DFT results

r2SCAN on HSE06 geometries gives a substitutional Au impurity at the Hf site (Au_Hf) in monoclinic HfO2 [P21/c] (charge -2, spin 1/2, about C1 symmetry, nucleus: O with 3 Hf at 2.08 to 2.22 Å and 1 Au at 2.09 Å, 2.09 Å from the atom with the most spin) a ¹⁷O quadrupole coupling constant of -2.66 MHz and a local spin population from Voronoi analysis of 0.077 electrons. RPBE predicts that F trapped at a vacancy in Ni [Fm-3m] (ferromagnetic, F next to 9 Ni) has a d_min(F-Ni) of 2.19 angstrom and an off-centre distance of fluorine from the closest ideal nickel site (vacated) of 0.51 angstrom. r²SCAN gives S at the symmetric [1-210] tilt grain boundary with (10-12) boundary plane in hcp Ru (one solute atom per 0.69 nm²) (remark: only its sign was checked against measurements) a Rice-Wang embrittlement energy per solute atom, signed negative for embrittlers and positive for cohesion enhancers, solute at its lowest-energy site on either fracture surface of -3.34 eV and a change in work of separation per unit area (solute at its most stable site on either fracture surface) of -0.78 J m-2. r2SCAN + SOC + Boltzmann transport with a constant relaxation time predicts that TiSb2 [I4/mcm] (r2SCAN structure) (remark: the same calculation in r2SCAN missed its lab check on Hall coefficients for a constant mean free path) has a low-field ordinary Hall constant at 295 K for a field applied along the a direction (positive if hole-like) of -53.4 ×10⁻¹⁰ m³/C, a low-field ordinary R_H (295 K, H ∥ c) of 41.2 ×10⁻¹⁰ m³/C and a direction-averaged initial slope dρ_H/dB of the ordinary Hall resistivity at 295 K (negative if electron-like) of -21.9 ×10⁻¹⁰ m³/C. B2GP-PLYP-D3(BJ)//ωB97X-D3(BJ) predicts that the gas-phase dissociative ionization e⁻ + GeCl3(StBu) → GeCl2(StBu) + Cl⁺ + 2 e⁻ (remark: not checked against measurements) has a thermochemical threshold E_th(0 K) of 16.64 eV. DD-PBE0 on HSE06 geometries predicts that a substitutional N impurity at the O site (N_O) in GaInO4Zn [P2/m] (Ga and Zn ordered in rows, charge 0, spin 1/2, on the O site with 2 Ga and 2 Zn at a mean 2.03 Å, about Cs symmetry, nucleus: Ga with 4 O at 1.87 to 2.20 Å and 1 N at 1.92 Å, 1.92 Å from the atom with the most spin, mean of 2 alike) (remark: the sign means little, as η is near 1) has a ⁶⁹Ga quadrupolar coupling constant C_Q of 19.7 MHz. PBE0-D3(BJ) predicts that the gas-phase reaction SiH2Me2 → SiHMe2 + H has a r(Si-H), leaving ligand, reactant geometry of 1.491 angstrom, a total WMBO to the leaving ligand of 0.94, a k_rel (relaxed force constant) of the bond undergoing dissociation of 275 N/m, a sum of Bader atomic charges over the leaving ligand in the reactant of -0.69 e and a D_e to unrelaxed fragments of 389 kJ mol⁻¹. ωB97M-V//ωB97X-D3(BJ) predicts that the gas-phase dissociative electron attachment e⁻ + AlH2(OSiH3) → AlH(OSiH3) + H⁻ (remark: not checked against measurements) has a thermochemical threshold E_th(0 K) of 2.88 eV. rev-vdW-DF2 gives 1-methoxy-2-methyl-2-propanol adsorbed on bare Cu(111) (coverage 1.14 per nm², intact) (remark: the same calculation in r2SCAN+rVV10 missed its lab check) an E_ad (negative values indicate attraction to the surface) of -0.69 eV. HISS gives an H at an O vacancy site in amorphous Ga Zn oxide with Ga and Zn in the atomic ratio 1:1 (Fermi level at the conduction band minimum, against ½O2 and ½H2) (remark: a learned potential made the glass; not checked against measurements) a σ(E_f) over sites, q = +1 of 0.41 eV. HSE06 on r2SCAN geometries gives the 12 Zn atoms in amorphous In-Ga-Zn-O (In:Ga:Zn = 2:3:1) (defect-free, quenched sample 1) (remark: such values missed their lab check; a learned potential made the glass) a mean absolute ⁶⁷Zn NQCC (C_Q) over all Zn nuclei of 22.1 MHz, a mean absolute ⁶⁷Zn quadrupolar coupling constant C_Q over the 5 sites coordinated by 4 O atoms of 26.2 MHz and a mean absolute ⁶⁷Zn quadrupolar coupling constant C_Q over the 6 sites coordinated by 5 O atoms of 18.5 MHz. r2SCAN+rVV10 predicts that HBr/hydroxylated α-Al2O3(0001), bridging OH density 15.3 nm⁻² (coverage 0.73 per nm², intact) (remark: at best metastable, as a reacted form is lower in r2SCAN+rVV10) has a Br-H(ads)···O hydrogen bond length (shortest, H···O) of 1.64 angstrom and a largest Br-H bond length change, adsorbed minus free molecule of 0.077 angstrom. scalar-relativistic r2SCAN gives a free pair of neutral cobalt and selenium atoms (lowest electronic state found, positive if the Se end is positive) a dipole moment at a separation of 0.25 Å of -0.90 D, a dipole moment at a separation of 0.3 Å of 0.67 D, a dipole moment at a separation of 0.35 Å of 0.12 D, a dipole moment at a separation of 0.4 Å of 0.29 D, a dipole moment at a separation of 0.45 Å of 2.64 D and a dipole moment at a separation of 0.5 Å of 3.48 D. rev-vdW-DF2 gives an adlayer of atomic N on Si-terminated PtSi(011) (axes b < a < c) (1.58 nm² cell) (remark: the surface itself rearranges; at best metastable in rev-vdW-DF2; lies above a mixture of thinner and denser layers in rev-vdW-DF2; may be far too high, as forms that rebuild the surface were set aside) a φ (coverage 7.6 nm⁻²) of 6.11 eV and an average Bader charge per adsorbate at a coverage of 7.6 nm⁻² of -1.70 e. r2SCAN+rVV10//rev-vdW-DF2 gives the MoO2Cl2* + Al* → MoO2Cl* + AlCl* step on the (111) surface of Mo (remark: this method puts whole depositions too far uphill) a ΔE_r (each adsorbed species calculated separately) of -0.26 eV. rev-vdW-DF2//r2SCAN+rVV10 gives the removal of one surface atom as H2O(g) on initially bare α-quartz SiO2(0001), closed by siloxane bridges, after adsorbing 1.4 HBr per nm² (1.44 nm² cell) (remark: not checked against measurements; a rebuilt layer, which a real surface needn't reach; an upper bound) a ΔE_rem (minimum over sites found, any ligands supplied by the surface) of 4.98 eV. r2SCAN+rVV10 gives Mg-doped monoclinic ZrO2 (P21/c) with Mg on 9.38% of cation sites and charge-compensating vacancies on 4.69% of O sites (stress-free, one quasi-random Zr29Mg3O61 cell) (remark: not checked against measurements) a smallest pseudocubic lattice constant of 5.146 angstrom, a b_pc (a_pc ≤ b_pc ≤ c_pc) of 5.180 angstrom and a longest cell edge in the pseudocubic setting of 5.296 angstrom. binary-encounter-Bethe (BEB) theory on Hartree-Fock orbitals with an ωB97M-V threshold gives gaseous Al(NCO)2 (name: bis(isocyanato)aluminium) (remark: not checked against measurements) a total EI cross section (70 eV) of 10.3 Å², a total EI cross section (100 eV) of 10.4 Å², a total EI cross section (200 eV) of 8.71 Å², a total EI cross section (500 eV) of 5.34 Å² and a total EI cross section (1000 eV) of 3.30 Å². r2SCAN+rVV10 gives the 180° wall between polar domains on the (11-20) plane of wurtzite BN (the armchair inversion boundary, at -4% biaxial strain across the polar axis) (remark: not checked against measurements; small changes of the gap are unreliable) a calculated electronic band gap (of a single domain, on the supercell's k-mesh) of 5.2 eV, a calculated electronic band gap (with the walls, on the supercell's k-mesh) of 5.2 eV, a valence band maximum referenced to the monodomain VBM of -0.03 eV and a conduction band minimum relative to that of a single domain of -0.04 eV. optB88-vdW//rev-vdW-DF2 predicts that Si2Ta (0001) [P6422] (remark: not checked against measurements) has a surface energy per unit area of 2.4 J m-2. B2GP-PLYP-D3(BJ)//ωB97X-D3(BJ) predicts that the reaction TiF3(OH)(g) + e⁻ → TiF3(g) + OH⁺(g) + 2e⁻ (remark: not checked against measurements) has a thermochemical threshold E_th(0 K) of 17.53 eV. ωB97M-V/SMD//B3LYP-D4 with no outer waters and a literature proton hydration energy gives the aqueous half-reaction [Sn(H2PO4)(OH)3(H2O)2] + 2 e⁻ ⇌ [Sn(HPO4)(OH)2]²⁻ + 3 H2O (ligand, in any protonation state: phosphate) (remark: this method missed its lab check; the method's mean absolute error on like measurements is 0.49 V) a standard reduction potential vs. SHE of 0.04 V. optB88-vdW//r2SCAN+rVV10 gives butanethiol adsorbed on non-crystalline Si3N4 with areal densities of 4.3 F and 4.3 NH per square nanometre (1.16 nm² cell) (remark: not checked against measurements; one patch of a glass that a learned potential made; the slab has a lower form) a molecular E_ads, negative for exothermic adsorption of -0.84 eV. HSE06 (relaxed in HSE06) predicts that the O-site Cl dopant in amorphous InGaZnO (In/Ga/Zn = 1/3/2) (at an O site originally bonded to Ga at 1.82 Å, Zn at 1.99 Å, Zn at 2.00 Å, Zn at 2.02 Å) (remark: a learned potential made the glass; not checked against measurements; one site in one model) has a reaction energy for filling the oxygen vacancy with ½Cl2 (charge state 0 → +1, Fermi level at the CBM, negative if favorable) of -1.05 eV and a reaction energy for filling the oxygen vacancy with ½Cl2 (charge state +2 → +1, Fermi level at the CBM, negative if favorable) of -1.49 eV. transition-state theory on r2SCAN+rVV10 (no better than guessing on published processes) gives the initial uptake of bis(acetylacetonato)dicarbonylruthenium with no inhibitor on bare W(110) surface relative to amorphous SiO2 with 4.1 OH nm⁻² (precursor at 10 Pa) (remark: this method missed its lab check on sticking probabilities; first steps on ideal surfaces, not a film's selectivity; one patch of a glass that a learned potential made; the slab has a lower form; this approach missed its lab check on selectivity; uptake on SiO2 is rough; uptake on W(110) may be too high) a log10 of the uptake selectivity for W(110) over SiO2 (ratio of rates) at 250 °C of 11.9 and a log10 of the uptake selectivity for W(110) over SiO2 (ratio of rates) at 350 °C of 10.4. r2SCAN-D4//PBE0-D3(BJ) gives the gas-phase reaction WCl5(OMe2) → WCl5 + Me2O (remark: this method missed its lab check; spin-orbit coupling is treated only roughly) a bond dissociation enthalpy at 298 K of 73.0 kJ mol⁻¹. r2SCAN-D4/SMD//B3LYP-D4 predicts that the aqueous oxidation of the Ge-Ge bond of GeH2(GeH3)-GeH3 (a cluster model of germanium) by ClO⁻ (3 further explicit waters, etchant at 1 mol/L, one-step oxidation) (remark: this method missed its lab check; ωB97M-V's barriers for Ge and SiGe are far above those from measured etch rates) has an activation free energy at 25 °C (largest rise from the reactants or any earlier minimum) of 83.7 kJ mol⁻¹ and a log10 of the per-bond transition state theory rate in s⁻¹ at 25 °C in 1 M etchant of -1.9. HSE06 ΔSCF on r2SCAN+rVV10 geometries gives a surface Si atom (bonded to 3 Si, and to O of the adsorbate; 0.3 Å below the adsorbate-free surface's top heavy atom) beside reacted SOCl2 (split into OS (on Si) and 2 × Cl (on Si)) on bare Si(100) slab with p(2×2) dimer buckling (coverage 0.85 per nm²) (remark: its lab check passed, but had no case like this; other products may be lower) a Si 2p3/2 binding energy (referenced to the vacuum level of the adsorbate-free surface, calibrated to one measured line) of 105.17 eV and a Si 2p3/2 CLS relative to the substrate component of 0.88 eV. DD-PBE0 on r2SCAN geometries predicts that an interstitial Ru atom in hydrogenated amorphous silicon containing 10 at.% hydrogen (charge +1, mean over cells) (remark: not checked against measurements; a learned potential made the glass; a saddle is unconfirmed; a lower path may be missing; an electronic state is unsure; charge or spin leaves the guest in some cells) has an activation barrier for moving 10 Å from the ground-state site of 2.16 eV. ωB97X-D3(BJ) predicts that gaseous ScO(OH) (name: hydroxooxoscandium) has a net Hirshfeld charge on the Sc atom of 0.91 e, a Hirshfeld net atomic charge of the lone O substituent at the central Sc of -0.59 e and a charge on the hydroxy group from Hirshfeld population analysis of -0.32 e. r²SCAN predicts that oxygen vacancy with incorporated hydrogen near the interface of amorphous SiO2 on amorphous InGaZnO4, model 2 (1.3 Å into the amorphous InGaZnO4 from interface 2) (remark: one site in one model; a lower structure may be missing; the passivant doesn't stay bonded at the defect; its depth differs with its charge; not checked against measurements) has a defect passivation energy, H2 molecule reference, mid-gap Fermi level of amorphous InGaZnO4 (negative = energy released) of -2.11 eV. optB86b-vdW on r2SCAN geometries predicts that Au migration by the interstitial mechanism in HfN [Fm-3m] (remark: not checked against measurements) has an activation energy for migration in three dimensions of 2.67 eV, a formation energy of the highest transition state for Au migration, referenced to bulk Au of 13.02 eV, an energy of the true interstitial relative to the lowest-energy configuration, in which it occupies a host site of 2.58 eV and a migration barrier for purely interstitial diffusion, without occupying a host lattice site of 0.08 eV.